At the HSE06 level, a lanthanum vacancy defect in hexagonal La₂O₃ (net spin 0 μB at charge -1 and 1 μB at charge -2, in a metastable form at charge -2) (remark: a lower electronic state was found; one charge is never the lowest (negative U); the carrier changes its orbital on the way; one vibration describes it poorly; from an extrapolated curve; such barriers missed their lab check, and real ones can be far lower) shows a classical electron capture barrier at charge -1 from the configuration coordinate diagram of 0.04 eV. At the r2SCAN ΔSCF on r2SCAN+rVV10 geometries level, an N atom (bonded to 2 C and Zr, and to Ga of the surface) of intact adsorbed ZrCp(NMe2)3 on bare a-InGaZnO₄ surface (coverage 0.86 per nm²) (remark: not checked against measurements; one small patch, and a learned potential made the glass; at best metastable, as a reacted form is lower) shows a XPS chemical shift of N 1s relative to nitrogen bonded to 2 C and Zr in gaseous cyclopentadienyl tris(dimethylamino)zirconium of 1.11 eV, an initial-state part of the N 1s shift (relative to N bonded to 2 C and Zr in gaseous ZrCp(NMe2)3) of 2.16 eV and a final-state (screening) part of the N 1s shift (relative to N bonded to 2 C and Zr in gaseous ZrCp(NMe2)3) of -1.05 eV. According to non-spin-polarized r2SCAN+rVV10//rev-vdW-DF2, the reaction chd* → cyclo[CH2CHCHCHCHCH]* + H* on C49-TiSi2(021) (chd: 1,3-cyclohexadiene) (remark: the same calculation in rev-vdW-DF2 missed its lab check; these minima needn't be the lowest) has an Ea,fwd (from the adjacent pre-TS minimum) of 0.101 eV and an Ea,rev from the local minimum directly following the TS of 0.564 eV. According to RPBE//r2SCAN+rVV10, the reaction H* + H* → H2(g) (recombinative desorption) at two neighbouring top atoms (Ga-H and Ga-H) on H-covered GaN(0001), strained by −3.0% in its plane (H on three top atoms in four, 0.99 nm² cell) (remark: r2SCAN+rVV10 missed its lab check on barriers) has a ΔE‡ of 2.41 eV and a reverse activation barrier measured from the adsorbed final state of 0.36 eV. According to vdW-DF2, AlH3(NMe3) adsorbed on bare Cu(111) (coverage 1.14 per nm², reacted: split into AlC3H11N (on Cu) and H (on Cu), 1 Al-H bond opened) (remark: the same calculation in r2SCAN+rVV10 missed its lab check; other products may be lower) has a reactive chemisorption energy, gas-phase reference (negative = exothermic) of -0.47 eV. At the scalar-relativistic ωB97M-V level, an isolated system of one neutral strontium atom and one neutral iridium atom (lowest electronic state found, head-on collision, by centre-of-mass energy) (remark: not checked against measurements) shows a distance of closest approach r0 at E = 300 eV of 0.947 angstrom, a distance of closest approach r0 at E = 1000 eV of 0.707 angstrom and a distance of closest approach r0 at E = 3000 eV of 0.519 angstrom. According to ωB97M-V/SMD//B3LYP-D4, the aqueous cleavage of the Si-O bond of Si(OH)3-OPO(OH)2 (a cluster model of phosphosilicate glass) by water (helped by H3PO4) (3 further explicit waters, etchant at 1 mol/L, an alternative to the lowest path found, associative path) (remark: this method missed its lab check) has a Gibbs free energy barrier at 25 °C (largest rise from the reactants or any preceding minimum) of 61.7 kJ/mol. At the DD-r2SCAN level, Ni on Y's site in cubic Y2O3 in Ia-3 (in its lowest form at each charge) (remark: the supercell may bias an open shell's anisotropy; not checked against measurements) shows a sensitivity of the defect formation energy to biaxial tensile strain in the (001) plane, charge state -1, electron chemical potential at the VBM of 70 meV/%, a rate of change of the formation energy with uniaxial-stress tensile strain along [110], q = -1, Fermi energy at the valence band edge, lowest value over orientations of 11 meV/% and a formation energy change per unit tensile strain under [110] uniaxial stress, highest value over orientations, q = -1, EF at the valence band maximum of 46 meV/%. According to scalar-relativistic LDA, an isolated system of one neutral copper atom and one neutral platinum atom (lowest electronic state found, relative to the separate atoms) (remark: not checked against measurements) has a pair interaction energy at an interatomic distance of 0.35 Å of 7903.9 eV, a pair interaction energy at an interatomic distance of 0.4 Å of 5361.4 eV, a pair interaction energy at an interatomic distance of 0.45 Å of 3767.0 eV, a pair interaction energy at an interatomic distance of 0.5 Å of 2708.6 eV, a pair interaction energy at an interatomic distance of 0.6 Å of 1426.5 eV and a pair interaction energy at an interatomic distance of 0.7 Å of 774.5 eV. According to r2SCAN, oxygen vacancy near the a-Al₂O₃/a-SiO₂ interface (1.7 Å into the amorphous SiO2 from interface 1, at a site bonded to 2 Si, Fermi level at the VBM of amorphous Al2O3, against O2 molecules) (remark: one site in one model; not converged with the cell's size; not checked against measurements) has an E_f (q = +2) of 1.51 eV. According to transition-state theory on optB88-vdW//r2SCAN+rVV10, the reaction [C2H5O]* + HfI4 → I* + [C2H5O]HfI3 at a full inhibitor layer of ethanol (bound by EtOH + OH* → C2H5O* + H2O; 5.9 per nm²), less one molecule per cell, on a-HfO₂ with a surface OH coverage of 6.7 per nm² (1.19 nm² cell, gas at 10 Pa) (remark: not checked against measurements; a lower path may exist; from a constrained structure, not a true saddle; in the adsorbed product the ligand only bridges to the surface; one patch of a glass that a learned potential made; the top may be a constrained point on the way into the layer; with estimated vibrations) has a log10(k_−1/s⁻¹) for the reverse step at 250 °C of 0.9. At the ωB97M-V//r2SCAN+rVV10 level, HCl on the clean (112̄0) surface of 4H-polytype SiC (coverage 0.93 per nm², reacted: split into Cl (on Si) and H (on C), 1 Cl-H bond opened) (remark: the same calculation in r2SCAN+rVV10 missed its lab check; other products may be lower) shows a reactive chemisorption energy, gas-phase reference (negative = exothermic) of -3.33 eV. At the r2SCAN level, Cu vacancy in CuAl in C2/m (site of multiplicity 2 and symmetry 2/m, cell with β = 125°) shows a relaxation volume V_rel calculated with a supercell of 100 lattice sites of -4.8 Å³. At the ωB97M-V/SMD//B3LYP-D4 level, the aqueous cleavage of the Ti-O bond of Ti(OH)2F-OTi(OH)3 (a cluster model of TiO2) by HCl (3 further explicit waters, etchant at 1 mol/L, its parts already together, a path on which the metal first binds the new group) (remark: this method missed its lab check; the change with temperature is unreliable; the metal has fewer neighbors than in many solids, so may react far more easily than its film; the metal may hold too few waters; ωB97M-V's barriers on metals are below measured ones; forms with a further bridge, which can be much lower, were left out) shows a Gibbs free energy barrier at 80 °C (largest rise from the reactants or any preceding minimum) of 32.4 kJ/mol and a log10 of the Eyring rate constant per bond (s⁻¹) at 80 °C and 1 M preassociated etchant of 8.1. According to transition-state theory on r2SCAN+rVV10 (no better than guessing on published processes), the initial uptake of MoO2Br2 after the inhibitor acetylacetone (enol) (100 Pa; a full layer wherever it stays) on bare Mo(110) vs. amorphous Si₃N₄, NH₂ and NH densities 4.3 and 4.3 nm⁻² (precursor at 10 Pa) (remark: this method missed its lab check on sticking probabilities; first steps on ideal surfaces, not a film's selectivity; one patch of a glass that a learned potential made; the limits are for a further step that takes 1 s or no time; the slab has a lower form; this approach missed its lab check on selectivity; uptake on Mo(110) is rough) has a lower estimate of log10 of the relative uptake rate, Mo(110) vs. Si₃N₄, at T = 400 °C of -5.8, a lower estimate of log10 of the relative uptake rate, Mo(110) vs. Si₃N₄, at T = 550 °C of 4.9, an upper limit of the log10 uptake-rate ratio Mo(110)/Si₃N₄ at 400 °C of -3.0 and an upper limit of the log10 uptake-rate ratio Mo(110)/Si₃N₄ at 550 °C of 9.6. According to PBEsol, a 4-atom Ni cluster on Ti(0001) (lowest form found, unreacted with the surface) (remark: the same calculation in r2SCAN+rVV10 missed its lab check; the program warned about an electronic state; the slab's magnetism may be an artefact) has an energy released per atom when isolated adatoms aggregate into the cluster (positive if exothermic) of 0.15 eV, an E_(N−1) + E1 − EN (adsorbed clusters and isolated adatom) of 0.24 eV, a formation energy per atom relative to the bulk metal of -0.29 eV, a cluster binding energy per atom with respect to atoms in vacuum (> 0 if bound) of 5.75 eV and an energy to split into supported clusters of 2 and 2 atoms of 0.38 eV. At the ωB97M-V without VV10//ωB97X-D3(BJ) level, gaseous ZrCl4(py) (name: tetrachloro(pyridine)zirconium) (remark: not checked against measurements) shows an α_iso (static, electronic) of 24.0 Å³. At the binary-encounter-Bethe (BEB) theory on Hartree-Fock orbitals with an ωB97M-V threshold level, gaseous Zn(CH2SiMe3)Cl (name: chloro(trimethylsilylmethyl)zinc) (remark: not checked against measurements) shows a total electron-impact ionization cross section at 70 eV of 20.0 Å², a total electron-impact ionization cross section at 100 eV of 19.4 Å², a total electron-impact ionization cross section at 200 eV of 15.4 Å², a total electron-impact ionization cross section at 500 eV of 9.20 Å² and a total electron-impact ionization cross section at 1000 eV of 5.66 Å². According to transition-state theory on r2SCAN+rVV10, the reaction O-H* + PCl3 → O-PCl2* + HCl on methyl-terminated amorphous SiO₂ with residual OH (2.8 Si-CH₃ and 1.4 OH per nm²), a model of SiOCH (1.45 nm² cell, gas at 10 Pa) (remark: not checked against measurements; one patch of a glass that a learned potential made; the slab may have a lower form) has a kB T² d ln k_des/dT for the gaseous product at 250 °C of 0.19 eV, a log10(ν_des / s⁻¹) of the gaseous product at 250 °C of 14.0 and a log10 k_des (k_des in s⁻¹) for the gaseous product at 250 °C of 12.2. According to r2SCAN with HSE06 band edges, interstitial F in wurtzite BeO in P63mc (remark: a lower state may be missing; a further charge may be stable) has a highest stable defect charge state of 1 e and a q_min (lowest stable charge state) of -1 e. At the r2SCAN ΔSCF level, a Ti atom (bonded to 5 N at 2.05 to 2.15 Å and 1 O at 2.16 Å; bonded to the added O; in the electrode's outer plane) at interstitial O (2.1 Å into the monoclinic HfO2(010) from the electrode's outer plane) in a stack of TiN(001)/m-HfO₂(010)/TiN(001) stack (remark: atoms' shifts narrowly missed their lab check; one small model of the interface; the stack has a lower, rebuilt form; includes a wider rearrangement of the stack; atoms move off their sites) shows a Ti 2p binding energy shift with respect to the same atom without the defect of -0.02 eV. At the r2SCAN level, an O atom (bonded to 1 In, 1 Ga and 1 Zn; 2.42 Å from the defect) at interstitial H (charge -1; as a hydroxyl; nearest metals In at 2.4 Å, In at 2.5 Å, Ga at 2.6 Å, Zn at 2.7 Å and Zn at 2.8 Å) in amorphous In-Ga-Zn-O (In:Ga:Zn = 3:1:2) (remark: not checked against measurements; a learned potential made the glass; metals trap two of the electrons, and in HSE06 such forms are almost never as stable as charge +1; without the cell's charged background, about 0.2 eV higher per unit of positive charge; with the core hole its sign may differ) shows an initial-state ΔBE(O 1s) vs. the O mean in the defect-free film of -0.17 eV and an O 1s binding energy shift without final-state effects, relative to the same atom in the absence of the defect of -0.25 eV. According to ωB97M-V//ωB97X-D3(BJ), IrH₂Cl⁻(g) → IrH₂(g) + Cl⁻(g) (remark: not checked against measurements) has a fragmentation energy at 0 K of 2.39 eV. At the r2SCAN level, 4H-SiC (P63mc) with Ge on 2.78% of the C sites (1.3×10²¹ cm⁻³) (periodic array of neutral dopants, site beside 4 Si (quasi-cubic), at the undoped r2SCAN lattice, site symmetry 3m, no spin-orbit coupling) (remark: not checked against measurements; another form is close in energy, and other methods may prefer it; the valence band edge is ill-defined) shows a theoretical mean energy of the second-lowest impurity band in the gap (above the valence band edge) of 0.45 eV, a theoretical bottom of the second-lowest impurity band in the gap (above the valence band edge) of 0.12 eV, a theoretical top of the second-lowest impurity band in the gap (above the valence band edge) of 0.68 eV, a filling of the second-lowest impurity band in the gap of 100 %, a share on Ge of the second-lowest impurity band in the gap of 26 % and a share on Ge's neighbors of the second-lowest impurity band in the gap of 18 %.